Computed values

| crystal | system | functional | remark | result |
|---|---|---|---|---|
| amorphous HfO2 surface with an OH density of 6.7 nm⁻² | reaction HfCl4 → HfCl3* + Cl* at a full inhibitor layer of isopropanol (bound by iPrOH + OH* → C3H7O* + H2O; 5.0 per nm²), 1.19 nm² surface unit cell | HSE06-D3(BJ)//r2SCAN+rVV10 | not checked against measurements; includes a rearrangement of the surface; one patch of a glass that a learned potential made; other bonds change too | E(adsorbed products) − E(separated reactants) -0.90 eV |
| clean TiN(100) surface | tricarbonyl(trimethylenemethane)ruthenium adsorbed on a full inhibitor layer of butanoic acid (bound by nPrCOOH → C4H7O2* + ½ H2; 5.6 per nm²), less one molecule per cell,, 1.78 nm² surface unit cell | transition-state theory on optB88-vdW//r2SCAN+rVV10 | not checked against measurements; its electronic state is in doubt; with estimated vibrations | log10[k_des,mol (s⁻¹)] at 150 °C 12.4 |
| bare W(110) | reaction Si(OH)(OtBu)3 → Si(OH)(OtBu)2* + OtBu* (Si(OH)(OtBu)3 = tris(tert-butoxy)(hydroxy)silane) at a full inhibitor layer of aniline (bound by aniline → C6H6N* + ½ H2; 2.7 per nm²), 1.48 nm² cell, gas at 10 Pa | transition-state theory on rev-vdW-DF2//r2SCAN+rVV10 | not checked against measurements; from a constrained structure, not a true saddle; with estimated vibrations | log10 of the rate constant from the adsorbed state in s⁻¹ at 250 °C -46.0 |
| clean Ru(0001) surface | dimethylbis(methylcyclopentadienyl)hafnium adsorbed, cell footprint 1.57 nm², gas pressure set to 10 Pa | transition-state theory on rev-vdW-DF2//r2SCAN+rVV10 | this method missed its lab check on desorption; the adsorbed molecule has a nearly broken bond | log10 of the equilibrium site occupancy (fraction of sites) by the intact molecule at 250 °C, neglecting reactions 0.0 |
| methylated amorphous SiO2 (a model of SiOCH), with 2.8 Si-CH3 and 1.4 OH per nm², carrying the product of O-H* + Mo(C6H6)2 → O-Mo(C6H6)(C6H6·H)* | reaction Mo(C6H6)(C6H6·H)* + H2 → MoH(C6H6)* + C6H6·H2, 1.45 nm² surface unit cell | optB88-vdW//r2SCAN+rVV10 | not checked against measurements; a lower path may exist; one patch of a glass that a learned potential made; the slab may have a lower form | barrier height measured from the adsorbed state 0.97 eV; transition-state energy relative to the separated reactants 0.88 eV |
| clean Cu(111) surface | reaction HfCp(OMe)3 → Hf(C5H5)(OMe)2* + OMe* (HfCp(OMe)3 = (cyclopentadienyl)trimethoxohafnium) at a full inhibitor layer of butanethiol (bound by BuSH → C4H9S* + ½ H2; 6.1 per nm²), cell footprint 1.48 nm², gas pressure set to 10 Pa | transition-state theory on rev-vdW-DF2//r2SCAN+rVV10 | not checked against measurements; a surface atom is drawn up, over an unknown barrier; from a constrained structure, not a true saddle; the final products' energy is unknown; with estimated vibrations | log10 of the site-normalised net rate (s⁻¹) at 150 °C, parallel reactions not considered -47.8; log10 of the site-normalised net rate (s⁻¹) at 250 °C, parallel reactions not considered -39.4; log10 of the site-normalised net rate (s⁻¹) at 350 °C, parallel reactions not considered -33.7 |